Simulation summary

Q: What does RPBE at r2SCAN's lattice give for the N_O–Y_Zr pair in HZO (Pc) (polar orthorhombic phase, Hf and Zr in alternate (001) planes, charge +3, at a 3-fold site of O, C1 symmetry, local vibrational mode: the highest of 2, mainly a stretch of O-N) (remark: its lab check passed, but had no case like this)?
A: The harmonic wavenumber is 1091 cm-1.

Q: What does r2SCAN ΔSCF give for a hydroxyl's O at interstitial H (charge -1; with two electrons trapped on metals) in amorphous indium gallium oxide with an atomic In:Ga ratio of 1:5 (remark: a learned potential made the glass; some sites may ionize in a larger cell; some sites aren't minima in HSE06; most sites include a lasting rearrangement of the glass; most sites are probably less stable than at charge +1)?
A: The scatter (1σ) of the core-level O 1s binding-energy shift (over 33 sites) is 0.49 eV.

Q: What does r2SCAN with HSE06 band edges give for W on Al's site in rhombohedral LaAlO3 (R-3c) (remark: such peaks were too low in GaN)?
A: The emission peak if radiative (hole capture at charge +2) is 2.08 eV.

Task: estimate the DD-PBE0 on HSE06 geometries result for Au on Al's site in α-Al2O3 (R-3c) (charge 0, spin 1, about C3 symmetry, nucleus: Al with 6 O at 1.82 to 1.99 Å, 3.25 Å from the atom with the most spin, mean of 3 alike) (remark: the isotropic part lacks core polarization).
Answer: isotropic ²⁷Al hyperfine coupling a -2.51 MHz and axial ²⁷Al hyperfine coupling b (A∥ = a + 2b) 0.38 MHz

Task: estimate the PBEsol on HSE06 geometries result for the P_Si–Ti_Hf pair in hafnium silicate (I4_1/amd) (charge -1, spin 1, about Cs symmetry, nucleus: Ti with 7 O at 2.13 to 2.46 Å, part of the defect and with the most spin).
Answer: net spin on the atom (in its Voronoi cell) 1.589 electrons

Q: What does ωB97X-D3(BJ) give for an intermediate complex in the ligand exchange SnCl2 + Ga(CH3)3 → Sn(CH3)Cl + Ga(CH3)2Cl in the gas phase (singlet, with both the old and the new bonds)?
A: The Sn-Cl distance (bond that the reaction breaks) is 2.51 Å, the Sn-Cl Mayer bond order (bond that the reaction breaks) is 0.64, the Ga-C distance (bond that the reaction breaks) is 2.11 Å, the Ga-C Mayer bond order (bond that the reaction breaks) is 0.63, the Sn-C distance (bond that the reaction forms) is 2.60 Å and the Sn-C Mayer bond order (bond that the reaction forms) is 0.46.

Task: estimate the HSE06 on r2SCAN geometries result for an O atom (bonded to 3 In; 2.52 Å from the defect) at interstitial H (charge +1; as a hydroxyl; nearest metals In at 2.4 Å, In at 2.6 Å, In at 2.6 Å, In at 2.8 Å and In at 2.9 Å) in amorphous In-Ga oxide (In:Ga = 3:1) (remark: such values missed their lab check; a learned potential made the glass).
Answer: quadrupole coupling C_Q of ¹⁷O 5.63 MHz

Q: What does r2SCAN give for an O atom (bonded to 3 Ga; 2.34 Å from the defect) at an O vacancy (charge +2; the missing O was bonded to 3 Ga; nearest metals Ga at 2.2 Å, Ga at 2.4 Å, Ga at 2.5 Å, Ga at 2.5 Å and Ga at 2.8 Å) in amorphous gallium zinc oxide with an atomic Ga:Zn ratio of 5:1 (remark: not checked against measurements; a learned potential made the glass; includes a lasting rearrangement of the glass; without the cell's charged background, about 0.2 eV higher per unit of positive charge; with the core hole its sign may differ)?
A: The initial-state O 1s binding-energy shift (relative to its element's mean in the defect-free film) is 0.82 eV and the initial-state O 1s binding-energy shift (relative to the same atom without the defect) is 0.55 eV.